At the r²SCAN level, TaOs (Pm-3m, no. 221) shows a volume of 16 Å³ per atom.